Computed values

* PdNi2Ti (P4/mmm, tetragonal): DFT-PBEsol calculated bandgap energy 0.00 eV
* BiSnPt2, thin film exposing the (001) face, ~15 Å slab cut parallel to {10-10} of the hexagonal parent structure, with Sb occupying the outermost Bi sites: optB88-vdW E_vac − E_F 4.79 eV